DFT results

crystal; system; method; length of the newly formed Br-Si bond in the product [Å]
α-cristobalite SiO2(101) with 4.9 F per nm²; ligand transfer F* + SiBr(CH3)3 → Br* + SiF(CH3)3, which hands Br to a top Si atom (originally bonded to 3 O and 1 F), 1.63 nm² cell; r²SCAN+rVV10; 2.17